When one impact of a neutral 50 eV Ar atom on α-cristobalite SiO₂(101) bearing 2.4 trimethylsiloxy groups and 2.4 OH per nm² (incident along the normal, on a line that passes 1.79 Å from H 0.4 Å above the top and 1.19 Å from H 0.1 Å below the top, slab at 0 K) is calculated with r2SCAN molecular dynamics (remark: the slab is thin for this impact; one trajectory, not a mean), the maximum depth d_max of Ar below the topmost host atom (negative above it) is 5.52 Å.
We ran HSE06 ΔSCF on r2SCAN geometries on an O atom (neighbours In at 2.07 Å (which has 5 O), In at 2.12 Å (5 O), In at 2.17 Å (6 O), In at 2.29 Å (5 O); 2.72 Å from the defect) at interstitial H (charge -1; as H on metal; nearest metals In at 1.7 Å, In at 3.1 Å, In at 3.1 Å, In at 3.2 Å and In at 3.5 Å) in In₂O₃ (amorphous) (remark: not checked against measurements; a learned potential made the glass; usually not the lowest form at this charge; includes a lasting rearrangement of the glass; without the cell's charged background, about 0.2 eV higher per unit of positive charge) and found that its O 1s core-level binding energy shift relative to the O average in the defect-free film is -0.32 eV.
We ran DFT-r2SCAN on the N_Ge–H complex near the Ge(001)/GeO₂ interface (4.0 Å into the Ge from interface 1) (remark: one site in one model; this method missed its lab check) and found that its N–H interatomic distance, q = 0 is 1.045 Å, its harmonic N–H stretching wavenumber in charge state 0 is 2890 cm-1, its N-H stretching-mode wavenumber including anharmonicity, charge state 0 is 2515 cm-1, its harmonic ν̃(N–D) for defect charge 0 is 2112 cm-1 and its N-D stretch frequency including anharmonicity, defect charge 0 is 1918 cm-1.
We ran HSE06-D3(BJ)//r2SCAN+rVV10 on the etch step (*Ge)(*GeH)2Ge• + SF4(g) → (*Ge)(*GeH)2GeF + SF3(g) (the dangling bond taking F from SF4) on Ge(110) with a single hydrogen atom chemisorbed on each first-layer germanium atom (1.36 nm² cell) (remark: not checked against measurements; its electronic state is in doubt) and found that its relative energy of the adsorbed product state (separated reactants = 0) is -1.01 eV.
When an O atom (neighbours Ga at 1.86 Å (which has 4 O), Ga at 1.87 Å (4 O), In at 2.18 Å (5 O)) in amorphous oxide with a metal composition of In:Ga:Zn = 1:4:1 (defect-free, quenched sample 3, 1 eV broadening, energy scale calibrated to ZnO's measured peak) is calculated with r2SCAN with half a core hole (remark: such values missed their lab check; a learned potential made the glass), the O K-edge onset energy (σ = 0.25 Mb) is 532.81 eV, the centre of gravity of the oxygen K-edge X-ray absorption spectrum over 528–548 eV is 539.14 eV, the O K-edge XAS peak position (1st of 3 peaks) is 536.4 eV, the O K-edge absorption peak energy (2nd of 3 peaks) is 538.4 eV and the E_peak (O K-edge absorption, peak 3 of 3) is 546.9 eV.
We ran harmonic transition-state theory on r2SCAN+rVV10//rev-vdW-DF2 on the decomposition of NiCl₂* to NiCl* + Cl* over Al/Ni-terminated NiAl(110) in the presence of coadsorbed C₂H₅ (5.3 nm⁻²) (0.94 nm² cell) (remark: the same calculation in rev-vdW-DF2 missed its lab check on clean surfaces' barriers; an adsorbed state may be short-lived; the layer rearranges into a lower form than its reference; the layer has a lower arrangement that the search missed; the saddle has no imaginary mode on a rigid slab; counts from the reactant's rearranged layer; the top may be too high, as its layer is in a higher form than the reactant's) and found that its log10 of the backward rate constant in site⁻¹ s⁻¹ at 300 °C and unit coverages is 3.8.
We ran DFT-r2SCAN on Zn diffusion along the Σ3(111)[11̄0] symmetric tilt GB in bcc Mo (remark: this method missed its lab check) and found that its Em of the Zn–vacancy complex on Mo sites, ∥ [11̄0] is 1.53 eV, its Em of the Zn–vacancy complex on Mo sites, ∥ [112̄] is 1.53 eV, its diffusion barrier of the Zn interstitial or interstitialcy along [11̄0] is 1.59 eV and its diffusion barrier of the Zn interstitial or interstitialcy along [112̄] is 1.59 eV.
When polar orthorhombic (Pca21) ZrO2 with Al on 3.12% of the cation sites and V on 3.12% of the cation sites (stress-free, one quasi-random Zr30AlVO64 cell) is calculated with DFT-r2SCAN (remark: not checked against measurements), the calculated bandgap energy (counting any defect levels) is 2.13 eV.
We ran DD-r2SCAN on O on N's site next to a vacancy of N in wurtzite GaN (P63mc) (net spin 1 μB at charge +1 and 0 μB at charge 0) (remark: such values missed their lab check) and found that its reorganization energy in charge state +1, from the optimized geometry of charge state 0 is 0.81 eV, its electron–phonon coupling strength (Huang–Rhys factor) in charge state +1, from the geometry of charge state 0 is 28, its effective vibrational quantum ħΩ at charge +1 along the generalized coordinate Q between charge states +1 and 0 is 25 meV, its reorganization energy in charge state 0, from the optimized geometry of charge state +1 is 0.76 eV, its electron–phonon coupling strength (Huang–Rhys factor) in charge state 0, from the geometry of charge state +1 is 24 and its effective vibrational quantum ħΩ at charge 0 along the generalized coordinate Q between charge states +1 and 0 is 27 meV.
When aqueous Si-O bond scission in Si(CH₃)₂(OH)-OSi(OH)₃ (low-k OSG cluster model) by 2 HF (3 further explicit waters, etchant at 1 mol/L, its parts already together, an alternative to the lowest path found, associative path) is calculated with r2SCAN-D4/SMD//B3LYP-D4 (remark: this method missed its lab check), the Gibbs energy of activation at 25 °C taken as the largest increase from the reactants or any preceding minimum is 64.5 kJ/mol.
When the reaction Ru(dmbd)(CO)3* → Ru(CH3C(CH2)C(CH2)CH2)(CO)3* + H* on Al-terminated RuAl(100) precovered with 22.3 Ru per nm² (1.61 nm² cell, dmbd: 2,3-dimethylbutadiene) is calculated with RPBE//rev-vdW-DF2 (remark: the search may have missed a lower arrangement of the layer; it binds differently on the clean surface), the change in apparent activation energy relative to the clean surface, both measured from the gas phase is -3.66 eV.
When an O atom (bonded to 1 In, 1 Ga and 2 Zn; 3.57 Å from the defect) at interstitial H (charge +1; as a hydroxyl; nearest metals Ga at 2.4 Å, Zn at 2.5 Å, In at 2.9 Å, Zn at 3.0 Å and Ga at 3.3 Å) in amorphous InGaZnO₄ quenched at 3 K/ps is calculated with LAK on r2SCAN geometries (remark: such values missed their lab check; a learned potential made the glass), the NQCC C_Q for ¹⁷O is 3.25 MHz.
When the Nb_Ir defect in IrAl (Pm3̄m) is calculated with optB86b-vdW on r2SCAN geometries (remark: not checked against measurements), the heat of solution of niobium (references: bulk Nb and bulk Ir) is 2.08 eV.
When the Pd_Al defect in YAG (yttrium aluminium garnet) (Ia3̄d) (on the 16a site with 6 O neighbours at a mean 1.92 Å) is calculated with r2SCAN with HSE06 band edges (remark: less sure for a partly filled d or f shell; a charge may not be stable; the host's gap may be too narrow), the double acceptor level (−/2−) above Ev is 5.38 eV, the double acceptor level (−/2−) below Ec is 0.87 eV, the triple acceptor level (2−/3−) above Ev is 5.42 eV and the triple acceptor level (2−/3−) below Ec is 0.83 eV.
We ran DFT-HSE06 on interstitial N in wurtzite ZnO (P63mc) (charge 0, spin 1/2, about Cs symmetry, nucleus: O with 4 Zn at 1.96 to 1.97 Å, 3.21 Å from the atom with the most spin, mean of 2 alike) and found that its oxygen-17 hyperfine interaction tensor eigenvalue closest to zero is -1.26 MHz, its oxygen-17 hyperfine interaction tensor eigenvalue with the middle absolute value is -1.42 MHz, its ¹⁷O A-tensor eigenvalue of largest magnitude is -4.06 MHz and its core-polarization contribution to the ¹⁷O isotropic hyperfine coupling constant is 0.51 MHz.
We ran PBEsol ΔSCF on r2SCAN+rVV10 geometries on a C atom (in C4H10O3P; bonded to 2 H, C and P) of reacted BuPO3H2 (split into C4H10O3P (on Ti) and H (on Ti)) on pristine TiN (100) facet (coverage 0.56 per nm²) (remark: its lab check passed, but had no case like this; other products may be lower; the hole is probably overscreened in this small cell; a charge-transfer final state, so the main line may lie higher) and found that its C 1s binding energy (referenced to the Fermi level, calibrated to one measured line) is 285.86 eV.
When the first transition state in the aqueous cleavage of the Si-N bond of Si(OSi(OH)3)(OH)2-NHSiH3 (a cluster model of nitride with silica on it) by H2F3⁻ (3 further explicit waters, etchant at 1 mol/L, associative path; at this point: Si-F forms) is calculated with ωB97M-V/SMD//B3LYP-D4, the Si-N Wiberg bond order (bond to the leaving group) is 0.54, the intrinsic atomic orbital (IAO) charge on the Si center is 1.89 e, the IAO-derived partial atomic charge on the N being displaced is -0.96 e and the Si-F Wiberg bond order (forming bond) is 0.14.
When the etch step (*Si)SiH3 + *Ge-H → *Si-*Ge + SiH4(g) (SiH4 leaving, with a neighbour's H; once the site has reacted with 2 H2) on Si0.5Ge0.5(100)-(2×1), with one H on each dimer atom (at the Si that starts bonded to H at 1.48, H at 1.49, H at 1.49 and Si at 2.35 Å, whose 2.35 Å bond breaks, 1.22 nm² cell) is calculated with r2SCAN+rVV10 (remark: its k-points omit Γ, so the gap may be too wide; may include the relief of strain in an etched pit; one random arrangement of the alloy), the highest occupied energy level of the slab relative to vacuum after the reaction step and removal of any gaseous product is -5.05 eV and the E_LUMO of the reacted slab (E_vac = 0, any gas product removed) is -3.91 eV.
We ran DFT-HSE06 on the K_Zr defect in monoclinic zirconium oxide (remark: a charge may not be stable; the host's gap may be too narrow) and found that its donor level (+/0) above Ev is 1.34 eV, its donor ionization energy (+/0) is 3.94 eV, its acceptor ionization energy (0/−) is 1.36 eV and its acceptor level (0/−) below Ec is 3.93 eV.
When the band of the O-H stretch of OH bonded to Hf (one mode per cell) at the reacting site before the step O-H* + O-MoO2Cl* → (O)2MoO2* + HCl (earlier: MoO2Cl2 binds at O-H and loses Cl as HCl) on hydroxylated m-HfO₂(1̄11) with 2.3 terminal and 2.3 bridging OH groups per nm² (1.3 nm² cell) is calculated with DFT-PBEsol (remark: other bonds also changed, which the equation doesn't show), the mean internuclear distance r of the bonds taking part in the stretch is 0.972 Å.
We ran DD-r2SCAN on Sn on C's site next to a vacancy of C in C (Fd-3m) (net spin 1 μB at charge -1 and 0 μB at charge -2) (remark: such values missed their lab check) and found that its emission FWHM at 0 K for electron capture in charge state -1 is 0.15 eV and its FWHM at 0 K of the luminescence from hole capture by a centre of charge -2 is 0.15 eV.
When an ordered monolayer of the amine C4H11N (R-NH2 → RNH2*, R = butyl) on unmodified copper (110) is calculated with r2SCAN+rVV10 on rev-vdW-DF2 geometries (remark: not checked against measurements; a thicker slab binds a little more weakly; a small difference, which magnifies errors), the ΔE_rxn per additional molecule for a coverage change from 3.72 to 4.46 nm⁻² (exothermic if negative) is -0.7 eV and the ΔE_rxn per additional molecule for a coverage change from 4.46 to 5.58 nm⁻² (exothermic if negative) is -0.8 eV.
When the rupture of the Si–N linkage upon HF₂⁻ attack on SiF₃–NHSi(NH₂)₃ (a molecular model of silicon nitride) in aqueous media (3 further explicit waters, etchant at 1 mol/L, associative path) is calculated with ωB97M-V/SMD//B3LYP-D4 (remark: this method missed its lab check), the ΔG of the reactant complex vs. separated reactants (25 °C) is 23.6 kJ/mol, the first transition-state free energy referenced to the reactants at infinite separation (silicon–fluorine bond formation, 25 °C) is 36.4 kJ/mol, the Gibbs energy change from the separated reactants to the first intermediate (adduct) at 25 °C is -45.4 kJ/mol, the G_rel(TS2) at 25 °C (Si–F bond making, isolated reactants = 0) is -14.1 kJ/mol, the ΔG of the second intermediate vs. separated reactants (adduct, 25 °C) is -49.0 kJ/mol and the ΔG‡ for H transfer via TS3 measured from the separated reactants at 25 °C is -23.9 kJ/mol.
When a single Sn adatom on one-layer WS₂ is calculated with r2SCAN+rVV10 (remark: this method missed its lab check on barriers; a lower route may have been missed), the adatom migration barrier for hopping in the most favorable direction is 0.368 eV.
When the Cᵢ–Ti_Si pair in 4H-carborundum (4H polytype, charge -1, Cs symmetry, local vibrational mode: the 2nd highest of 3, an asymmetric Si-C-Ti stretch) is calculated with DFT-r2SCAN (remark: may lie within the host's longitudinal optical band), the fraction of the mode's kinetic energy localized on the defect's C atom is 0.42, the squared amplitude of the mode's normalized mass-weighted eigenvector on one C atom 1.38 Å from the defect's C is 0.30, the kinetic energy distribution (KED) fraction for one silicon atom 1.71 Å from the defect's carbon is 0.14 and the tilt of the defect C atom's oscillation direction away from the c-axis is 19 °.
When chlorine interstitial defect in a-In-Ga-O, In/Ga = 2/1 (mean over sites) is calculated with DD-PBE0 (remark: a learned potential made the glass; not checked against measurements; a lower hop is often missed; one hop doesn't show how mobile it is; the sites that gave a value needn't be typical), the lowest Cl hopping barrier, q = -1 is 1.28 eV.
When the reaction MoBr4(g) + 4 SiH3Cl(g) → MoSi2(s) + SiBr4(g) + SiCl4(g) + 6 H2(g) is calculated with CCSD(T) with measured sublimation enthalpies and rev-vdW-DF2's formation energy of the solid, the enthalpy of reaction at 298 K is -5.26 eV.
When a free-standing (001) film of 6 cation layers cut from polar orthorhombic (Pca21) ZrO2 (polar axis c, 1×2 cell, with 2 × (OH⁻ added on the positive face and H⁺ added on the negative face), doped with 1 Sn for Zr per 53 Å² cell, dopants in the middle layers) is calculated with r2SCAN on r2SCAN+rVV10 geometries (remark: not checked against measurements), the solution energy (taking up rutile SnO2 and giving off monoclinic ZrO2) is 0.422 eV per Sn.
When interstitial H in amorphous In-W oxide (In:W = 5:1) (165-atom sample no. 2, Fermi level at the conduction band minimum, against ½H2) is calculated with HSE06 (relaxed in HSE06) (remark: a learned potential made the glass; the activation energy is too high, to judge by measurements on In-Ga-Zn oxides), the E_f + Em (lowest formation energy, long-range migration barrier), q = +1 is 0.68 eV.
We ran LAK on r2SCAN geometries on an O atom (bonded to 1 In and 2 Ga; 3.34 Å from the defect) at an O vacancy (charge +2; the missing O was bonded to 1 In and 3 Ga; nearest metals In at 2.0 Å, Ga at 2.3 Å, Ga at 2.3 Å, Ga at 2.6 Å and Ga at 3.4 Å) in amorphous In-Ga-Zn oxide (In:Ga:Zn = 1:2:1) (remark: such values missed their lab check; a learned potential made the glass; includes a lasting rearrangement of the glass) and found that its NQCC C_Q for ¹⁷O is 6.24 MHz.
When Ge on Al's site next to Si on Al's site in wurtzite AlN (P63mc) (charge +1, spin 1/2, about Cs symmetry, nucleus: N with 3 Al at 1.87 to 1.91 Å and 1 Ge at 1.96 Å, 1.96 Å from the atom with the most spin) is calculated with PBEsol on HSE06 geometries (remark: this charge is never the stable one), the isotropic part of the nitrogen-14 hyperfine tensor is 57.5 MHz, the ¹⁴N dipolar HFCC A_dip (A∥ = A_iso + 2A_dip) is 5.95 MHz, the ¹⁴N quadrupole coupling constant e²qQ/h is 1.54 MHz and the Voronoi spin population of the atom is 0.133 electrons.
We ran DFT-r2SCAN on a Si dangling bond (backed by two Si and one O) near the interface of HfO2 on Si(001) (0.6 Å into the Si from interface 2, the lower (001) face of Si against HfO2, total charge 0, reaction: Si• + H2O → Si-OH + H) (remark: one path at one site in one model; the released atom ends up bonded, not free; the start was held apart, and is no minimum; more than one step, with one saddle converged; the path dips below its start; not checked against measurements) and found that its activation energy of the forward reaction is 0.72 eV.